First-principles data

crystal & space group & method & result \\
\hline
tetragonal Sr₂Ir₃ZnSn₄ & P4̄m2, tetragonal & r²SCAN & interband ε2 (0.5 eV) 78; interband ε2 (0.75 eV) 52; interband ε2 (1 eV) 33; interband ε2 (1.25 eV) 25; interband ε2 (1.5 eV) 19; interband ε2 (2 eV) 13 \\
tetragonal RuSb₂O₆ & P4₂/mnm, tetragonal & r²SCAN & computed band gap with spin-orbit coupling 0.00 eV \\